DFT results

compound  symmetry  case  method  remark  result
Nb3TaO8  Pmmm, no. 47  -  r2SCAN meta-GGA  -  average DOS within approximately ±0.4 eV of the Fermi level 0.416 states/eV per atom
Nb2Mo5W5  P2/c  +1% biaxial strain in the (001) plane, other dimensions held  HISS  -  average DOS within approximately ±0.4 eV of the Fermi level 0.330 states/eV per atom; total energy per atom referenced to zero strain 6.936 meV atom⁻¹; mean in-plane stress (negative in compression) 6.828 GPa
Mo2Re2S5TeSe2  Pm, no. 6  uniaxially strained by +0.5% along [100]  r2SCAN+D3(BJ)  -  average DOS within approximately ±0.4 eV of the Fermi level 0.416 states/eV per atom; total energy per atom referenced to zero strain 0.221 meV atom⁻¹; axial stress under uniaxial loading (tensile positive) 0.642 GPa
Hg5Cd2Te7  R-3m  on the lattice of Hg5Zn2Te7  BEEF-vdW  doubtful  average DOS within approximately ±0.4 eV of the Fermi level 0.472 states/eV per atom
Ti2CN  P-3m1, no. 164  P-3m1 atomic arrangement with 100% mixed pairs  DFT-LDA  -  average DOS within approximately ±0.4 eV of the Fermi level 0.416 states/eV per atom
Ru3Ir2PdNi6  Pmm2, no. 25  at the lattice parameters of Fe3Ir2PdNi6  HSE06 hybrid DFT  -  average DOS within approximately ±0.4 eV of the Fermi level 0.923 states/eV per atom
Fe2CoMn3  P2/m, no. 10  -  GGA-PBEsol  -  average DOS within approximately ±0.4 eV of the Fermi level 1.276 states/eV per atom; largest single-site spin moment (m_max) 1.190 μ_B
CoNiAl4O8  F-43m, no. 216  -  LDA+U  not the ground state  average DOS within approximately ±0.4 eV of the Fermi level 0.266 states/eV per atom; electron spin polarization in an energy window around EF -100 %; largest single-site spin moment (m_max) 2.574 μ_B
SnMo2S8  C2/m, no. 12  -  HSE06 hybrid DFT  -  average DOS within approximately ±0.4 eV of the Fermi level 0.264 states/eV per atom
Nb2TaIrO8  Imm2  -  r2SCAN+SOC  -  average DOS within approximately ±0.4 eV of the Fermi level 0.327 states/eV per atom
Fe5Sn2Si  Cmmm, no. 65  uniaxially strained by -1.5% along [010]  r2SCAN meta-GGA  not the ground state; doubtful: it relaxed to a cell whose proportions differ from the given one's by over 8%  average DOS within approximately ±0.4 eV of the Fermi level 0.662 states/eV per atom; electron spin polarization in an energy window around EF -30.51 %; largest single-site spin moment (m_max) 2.907 μ_B; total energy per atom referenced to zero strain 0.912 meV atom⁻¹; axial stress under uniaxial loading (tensile positive) -1.641 GPa
Y8Fe2InGa5  I4/mmm, no. 139  -  r2SCAN+rVV10  -  average DOS within approximately ±0.4 eV of the Fermi level 0.691 states/eV per atom; electron spin polarization in an energy window around EF -27.87 %; largest single-site spin moment (m_max) 2.683 μ_B
NbMn8Fe3  P3m1, no. 156  -  r2SCAN meta-GGA  doubtful: it relaxed to a cell whose proportions differ from the given one's by over 8%  average DOS within approximately ±0.4 eV of the Fermi level 0.754 states/eV per atom; electron spin polarization in an energy window around EF -21.01 %; largest single-site spin moment (m_max) 3.184 μ_B
Nb2ZrTaW4Si4  Amm2, no. 38  -  HSE06 hybrid DFT  -  average DOS within approximately ±0.4 eV of the Fermi level 0.538 states/eV per atom; polycrystalline shear modulus in the Voigt-Reuss-Hill approximation 112.6 GPa; Hill-averaged Young's modulus 292.3 GPa; VRH Poisson's ratio 0.298; aggregate compressional wave velocity VP 5.777 km/s; polycrystalline transverse sound velocity 3.101 km/s
Mn14CrCo  P4/mmm, no. 123  P = 16 GPa  GGA-PBEsol  -  average DOS within approximately ±0.4 eV of the Fermi level 1.348 states/eV per atom
CrPt9Au2  P4/mmm  -  HISS  -  average DOS within approximately ±0.4 eV of the Fermi level 0.471 states/eV per atom; electron spin polarization in an energy window around EF -4.70 %; largest single-site spin moment (m_max) 3.178 μ_B
LaCu3O4  Pm-3n, no. 223  P = 12 GPa  PBEsol+D3(BJ)+U  -  average DOS within approximately ±0.4 eV of the Fermi level 0.361 states/eV per atom
hcp Co  P63/mmc  spins parallel  GGA-PBEsol  doubtful  average DOS within approximately ±0.4 eV of the Fermi level 1.040 states/eV per atom; electron spin polarization in an energy window around EF -39.71 %
Mg3CdHf4Ni6  Pm, no. 6  at the lattice parameters of Mg3CdHf4Pt6  MS1  doubtful: the average over energy may be far from the value at the Fermi level itself, and can even change the other way  average DOS within approximately ±0.4 eV of the Fermi level 0.732 states/eV per atom
IrWO4  I41md, no. 109  +1.6% [100] uniaxial strain, lateral dimensions fixed  vdW-DF-cx  -  average DOS within approximately ±0.4 eV of the Fermi level 0.474 states/eV per atom
Nb2Hf2S7Te  Pm, no. 6  -  TASK  -  average DOS within approximately ±0.4 eV of the Fermi level 0.526 states/eV per atom
SrCaNb2O6  Pmn21, no. 31  -  r2SCAN meta-GGA  -  average DOS within approximately ±0.4 eV of the Fermi level 0.299 states/eV per atom
La4Zn4InGa3  Pm, no. 6  -  r2SCAN meta-GGA  -  average DOS within approximately ±0.4 eV of the Fermi level 0.509 states/eV per atom
CrSn2O6  P42/mnm  -1.6% uniaxial strain along [110]  DFT-LDA  -  average DOS within approximately ±0.4 eV of the Fermi level 0.253 states/eV per atom; electron spin polarization in an energy window around EF 99.53 %; largest single-site spin moment (m_max) 1.934 μ_B
Zr5S8  R-3m, no. 166  -  vdW-DF3-opt2  -  average DOS within approximately ±0.4 eV of the Fermi level 0.378 states/eV per atom
LiNbIrAl  P-42m, no. 111  -  HSEsol  -  average DOS within approximately ±0.4 eV of the Fermi level 0.127 states/eV per atom
NiAg2Cu2Ir2  P1, no. 1  P1 atomic arrangement with 46% mixed pairs  GGA-PBEsol  -  average DOS within approximately ±0.4 eV of the Fermi level 0.881 states/eV per atom; energy relative to the Cm ordering with 82% unlike pairs -104.3 meV atom⁻¹
Ni7Zn3  C2/m  spins alternating (010) planes  optB86b-vdW  doubtful: a label or description may not fit the structure that was computed  average DOS within approximately ±0.4 eV of the Fermi level 1.121 states/eV per atom; largest single-site spin moment (m_max) 0.252 μ_B
U2Fe3Si  P63/mmc, no. 194  -  BEEF-vdW  doubtful: a missing or small moment may come from starting with too little spin, or none  average DOS within approximately ±0.4 eV of the Fermi level 1.562 states/eV per atom
Zr3TaSi4C8  P1  -  TM  -  average DOS within approximately ±0.4 eV of the Fermi level 0.193 states/eV per atom
Ti2Ru2CoCuAl2  I-4, no. 82  -  r2SCAN meta-GGA  -  average DOS within approximately ±0.4 eV of the Fermi level 0.421 states/eV per atom; energy relative to the P-4m2 ordering with 100% unlike pairs -12.06 meV atom⁻¹
CaCu2O3  Pmmn, no. 59  biaxially strained by +1% in the (001) plane  DFT-LDA  -  average DOS within approximately ±0.4 eV of the Fermi level 0.286 states/eV per atom